Simulation summary

Q: What does SevenNet-0 (machine-learned potential) give for NbW2CoAl2 in Pmma, No. 51 (remark: doubtful: it relaxed to a cell whose proportions differ from the given one's by over 8%)?
A: The bulk modulus B is 208 GPa.